Compound  Space group  Case  Theory  Remark  Result
Sr<sub>4</sub>MoVO<sub>8</sub>  Cmmm  neutral Sr vacancy (Vac<sub>Sr</sub>) (site 2 of 2), periodic cell with 28 atoms  optPBE-vdW  doubtful  spin polarization near the Fermi level 50.81 %; total spin moment per cell 2.422 μB
ordered In<sub>0.6</sub>Ga<sub>0.4</sub>N  R3m  neutral Ga on the In site (Ga<sub>In</sub>) (site 2 of 3), 30 atoms per supercell, pure elements as reference  r2SCAN+rVV10  doubtful: it includes the strain energy of another functional's geometry  defect formation enthalpy ΔH<sub>f</sub> -1.11 eV
PuPd2Si2  I4/mmm  (100) surface, 6.1 Å film  PBEsol+SOC  not the ground state  work function Φ 4.07 eV
CuRhF<sub>6</sub>  P-31c  neutral Rh on the Cu site (Rh<sub>Cu</sub>), periodic cell with 48 atoms  hybrid DFT (HSE06)  -  theoretical largest spacing between adjacent energy levels near the Fermi level 1.065 eV; theoretical energy separation between the highest filled and lowest empty states 1.065 eV; total spin moment per cell 10 μB; maximum spin magnetic moment on a single atom 1.176 μB
Ag<sub>2</sub>Al<sub>3</sub> (10-11)  R-3m  10.2-Å-thick slab  OFR2  doubtful: it includes the strain energy of another functional's geometry  E<sub>surf</sub> 0.98 J m-2
zirconium germanate  I4<sub>1</sub>/a  Li substitutional on Zr (Li<sub>Zr</sub>), substitution level 1/8  DFT-PBEsol  -  substitution energy 11.87 eV
Nb<sub>3</sub>CN<sub>2</sub>  P-6m2  F substitutional on N (F<sub>N</sub>) (site 2 of 3), substitution level 1/16  DFT (r2SCAN)  -  substitution energy -0.07 eV
La<sub>2</sub>H<sub>5</sub>  I4<sub>1</sub>/amd  -  DFT (r2SCAN)  -  lattice parameter a 5.589 Å; unit-cell parameter c 11.34 Å
YRh<sub>2</sub>GaSi  P4/nmm  Hf substitutional on Y (Hf<sub>Y</sub>), substitution level 1/8  DFT-PBEsol  doubtful  substitution energy 0.85 eV
Zr<sub>2</sub>V<sub>3</sub>IrGa<sub>2</sub>  Imm2  -  DFT (r2SCAN)  doubtful  formation energy from the elements -0.27 eV/atom
Cd5Se3Te2  Cm  As substituting for Te (site 1 of 2), 1 in 6  DFT (LDA)  -  theoretical energy separation between the highest filled and lowest empty states 0.000 eV
Cu<sub>2</sub>ZnSiS<sub>3</sub>Se  Ama2  -  DFT-PBEsol  -  volume 18.4 Å3/atom
Ga4Al3P4As3  R3m  Zn substituting for Al (site 3 of 3), 1 in 9  DFT (r2SCAN)  -  lattice parameter a 3.916 Å; unit-cell parameter c 67.50 Å; mean dopant–neighbour distance over the 4 closest atoms 2.421 Å; lattice volume change on a per-atom basis -0.196 %
Ca2RhAgN  P4/mmm  -  MACE-MPA-0 (machine-learned potential)  -  volume 19.2 Å3/atom
inverse Heusler Mn<sub>2</sub>CoAl  -  -  PBE0  doubtful  theoretical largest spacing between adjacent energy levels near the Fermi level 0.711 eV; theoretical energy separation between the highest filled and lowest empty states 0.711 eV; maximum spin magnetic moment on a single atom 3.710 μB
Pt2B  -  (010) film, about 8 Å thick  WC  doubtful  DOS near E<sub>F</sub> (about ±0.2 eV) 0.323 states/eV per atom
ScRhGa5  P4/mmm  neutral Rh vacancy, 28-atom cell, from the pure elements  PET-MAD-S 1.6 (machine-learned potential)  -  defect formation enthalpy ΔH<sub>f</sub> 2.25 eV
ZrTiPt2Si2  Pmc21  (010) surface, 7.4 Å film  v2-sregTM  -  work function Φ 3.98 eV
HfSHBr  R3m  isolated sheet, 2-layer stack  MS1  -  directional harmonic mean hole mass ⟨1/m<sub>h</sub>*⟩⁻¹ 0.603 m_e
Co<sub>2</sub>Al<sub>5</sub>  P6<sub>3</sub>/mmc  neutral Al on the Co site (Al<sub>Co</sub>) (6-fold site), periodic cell with 28 atoms  DFT (r2SCAN)  -  average outward relaxation of the first-neighbor shell around the defect 0.111 Å; displacement d<sub>max</sub> of the most displaced host atom 0.116 Å
hexagonal zirconium monoxide  P-62m  Re substitutional on Zr (Re<sub>Zr</sub>) (3-fold site), substitution level 1/18  hybrid DFT (HSE06)  -  substitution energy 6.31 eV
Cs2MoCl4I2  I4/mmm  neutral Cl vacancy, 36-atom cell, from the pure elements  DFT (r2SCAN)  -  defect formation enthalpy ΔH<sub>f</sub> 1.68 eV
ordered Sn<sub>0.1</sub>Ge<sub>0.9</sub>  Cm  B substitutional on Ge (B<sub>Ge</sub>) (site 4 of 5), substitution level 1/27  DFT (r2SCAN)  -  substitution energy 0.99 eV
La2Pd4AuSb3  C222  Cu substituting for Pd (site 2 of 3), 1 in 12  DFT-PBEsol  -  substitution energy 0.77 eV